DFT results

r²SCAN gives Y$_4$ZnSe$_3$ (Pm-3m) a formation energy of -1.6 eV per atom.
r²SCAN predicts that EuC$_{10}$ (Im-3) has a mean Bader basin volume (Eu) of 20.3 Å³ and a mean Bader basin volume (C) of 8.6 Å³.
r²SCAN+rVV10 gives C$_{14}$H$_{14}$O$_4$ (P-1) a mean Bader charge (C) of 0.21 e, a mean Bader charge (H) of 0.14 e and a mean Bader charge (O) of -1.20 e.
r²SCAN predicts that Sc2NiB6 (Pbam) has an elastic constant (C44) of 138 GPa, an elastic constant (C55) of 131 GPa and an elastic constant (C66) of 221 GPa.
r²SCAN+rVV10 gives KCuThSe$_3$ (Cmcm) a band centre from the valence band top (filled shells, Th 5f) of -1.34 eV, an electrons per atom (filled shells, Se 4p) of 4.7 and a band centre from the valence band top (filled shells, Se 4p) of -2.28 eV.
r²SCAN gives WNiPt$_2$ (I4/mmm) a volume of 14 Å³ per atom.
r²SCAN gives TaNb$_2$Ru (F-43m) an interband ε2 (0.5 eV) of 67, an interband ε2 (0.75 eV) of 70, an interband ε2 (1 eV) of 63, an interband ε2 (1.25 eV) of 61, an interband ε2 (1.5 eV) of 46 and an interband ε2 (2 eV) of 29.
r²SCAN predicts that MgAgGa (Pmma) has a mean Bader basin volume (Mg) of 6.6 Å³, a mean Bader basin volume (Ag) of 25.0 Å³ and a mean Bader basin volume (Ga) of 22.7 Å³.
r²SCAN+rVV10 gives C$_{17}$H$_{12}$O$_3$S (P2$_1$) an electrons per atom (filled shells, S 3p) of 3.9 and a band centre from the valence band top (filled shells, S 3p) of -3.06 eV.
r²SCAN predicts that filled skutterudite PrFe$_4$P$_{12}$ has a mean Bader basin volume (Pr) of 17.0 Å³, a mean Bader basin volume (Fe) of 10.1 Å³ and a mean Bader basin volume (P) of 15.0 Å³.
HSE gives K$_2$MgHfTe$_4$ (P2/m) a theoretical least direct gap of 1.03 eV, a theoretical band gap with spin-orbit coupling of 0.74 eV and a theoretical least direct gap with spin-orbit coupling of 0.74 eV.
r²SCAN predicts that Au$_3$InSn (Pmmn) has a volume of 21 Å³ per atom.
r²SCAN+rVV10 predicts that PZO (PbZrO$_3$) (R-3) has a field gradient Vzz (Pb) of -8.60 ×10²¹ V/m², a field gradient's asymmetry (Pb) of 0.00, a field gradient Vzz (Zr) of 4.83 ×10²¹ V/m², a field gradient's asymmetry (Zr) of 0.00, a quadrupole coupling size (Zr) of 20.5 MHz and a highest NQR line (Zr) of 6.16 MHz.
r²SCAN gives Tutton salt K$_2$Mg(SeO$_4$)$_2$·6H$_2$O a quadrupole coupling size (Mg) of 5.62 MHz, a highest NQR line (Mg) of 1.67 MHz, a field gradient Vzz (Se) of -1.71 ×10²¹ V/m² and a field gradient's asymmetry (Se) of 0.63.
r²SCAN predicts that LiYCl$_4$ (I4$_1$/a) has a mean Bader basin volume (Li) of 3.7 Å³, a mean Bader basin volume (Y) of 14.0 Å³ and a mean Bader basin volume (Cl) of 29.4 Å³.
r²SCAN predicts that ZrFe$_4$Ag (F-43m) has a theoretical band gap of 0.0 eV.
r²SCAN gives Th$_2$CH$_2$ (P-3m1) a nearest neighbours (Th–H) of 2.40 Å and a nearest neighbours (Th–C) of 2.64 Å.
r²SCAN gives PtCu$_5$Zn$_4$ (C2/m) a reflectance (450 nm) of 52 %, a reflectance (550 nm) of 64 %, a reflectance (633 nm) of 77 % and a reflectance (650 nm) of 79 %.
r²SCAN+U predicts that 12R-Rb$_2$LiFeF$_6$ has an energy above hull of 0.0 meV/atom and a density of 4.05 g/cm³.
r²SCAN gives Sc3Ge2 (R-3) an interband ε2 (0.5 eV) of 38, an interband ε2 (0.75 eV) of 25, an interband ε2 (1 eV) of 25, an interband ε2 (1.25 eV) of 19, an interband ε2 (1.5 eV) of 23 and an interband ε2 (2 eV) of 18.
r²SCAN+rVV10 gives TaRhTe4 (Pmn21) an elastic constant (C11) of 102 GPa, an elastic constant (C12) of 33.5 GPa, an elastic constant (C13) of 19.8 GPa, an elastic constant (C22) of 108 GPa, an elastic constant (C23) of 16.9 GPa and an elastic constant (C33) of 36.9 GPa.
r²SCAN gives CrNi5Al6 (Cmmm) a mean Bader charge (Cr) of -0.34 e, a mean Bader charge (Ni) of -1.93 e and a mean Bader charge (Al) of 1.66 e.
r²SCAN+rVV10 gives C8H9N3O2 (P-1) a hole mass (at 21° from b) of 6.1 m_e, a hole mass (at 9° from [1−11]) of 11 m_e and a hole mass (at 24° from the normal to the bc plane) of 21 m_e.
r²SCAN predicts that La3IrAl3Sn2 (P-62m) has a mean Bader basin volume (La) of 23.3 Å³, a mean Bader basin volume (Ir) of 36.1 Å³, a mean Bader basin volume (Al) of 15.7 Å³ and a mean Bader basin volume (Sn) of 35.0 Å³.